At the HSE06-D3//r²SCAN+rVV10 level, SiMe4 adsorbed on bare bixbyite Y2O3(111) (coverage 0.52 per nm², intact) (remark: not checked against measurements) shows an adsorption energy, defined as E(adsorbate/surface) − E(surface) − E(free adsorbate) of -0.98 eV. At the optB88-vdW//rev-vdW-DF2 level, Ni(CH2CHCH2)2/Si-terminated NiSi2(111) with an I precoverage of 5.2 nm⁻² (1.15 nm² of surface per periodic cell) (remark: the same calculation in rev-vdW-DF2 missed its lab check on clean surfaces) shows an energy of adsorption (negative = exothermic) of -1.82 eV and an adsorption energy penalty vs. the clean surface (positive = weaker binding) of 1.17 eV. According to RPBE//rev-vdW-DF2, cyclo[CH2CH2CH2CH2CH2CH2] on the Mo/Si-terminated tetragonal MoSi2(110) surface (remark: the same calculation in rev-vdW-DF2 missed its lab check) has an energy of adsorption (negative = exothermic) of 0.22 eV and a ΔE_form (ref. CH4(g) and H2(g)) of 4.93 eV. According to ωB97M-V//r²SCAN+rVV10, atomic N on the hydroxylated (001) face of monoclinic ZrO2, 7.5 bridging OH per nm² (surface coverage 0.93 /nm²) (remark: not checked against measurements; a bond of the surface opens) has an adsorption energy, defined as E(adsorbate/surface) − E(surface) − E(free adsorbate) of -1.51 eV and an adsorption energy referenced to half a gas-phase N2 molecule of 3.50 eV.